Simulation summary

formula & case & functional & remark & segregation energy from substitutional solution in bulk copper (negative when the solute is bound) [eV] \\
\hline
Zr at the Σ19 (331)[1-10] symmetric tilt grain boundary in fcc Cu & substituting on the most compressed Cu site, one solute atom per 1.11 nm² & r2SCAN & this method missed its lab check & 0.22 \\